First-principles data

* ZnAuMn2 (space group P4/mmm), +2% uniaxial strain parallel to [110]: SevenNet-l3i5 (machine-learned potential) (remark: doubtful: it relaxed to a cell whose proportions differ from the given one's by over 8%) strain energy 1.948 meV atom⁻¹, uniaxial stress (+ tensile, − compressive) 2.008 GPa
* L12 Pt3Ti, +1.2% (001) biaxial strain: AM05 computed VBM–CBM gap 0.00 eV
* BiCd2AsS6 (space group P-31m): PET-OMat-S (machine-learned potential) V/N 26.0 Å³ per atom
* AlGaInP3 (space group P3m1), -2% (0001) biaxial strain: GGA-PBEsol V/N 21.3 Å³ per atom